Simulation summary

* KBiCdO<sub>4</sub> (space group P2<sub>1</sub>/m, no. 11): r²SCAN+rVV10 shear modulus 28 GPa, Young's modulus 72 GPa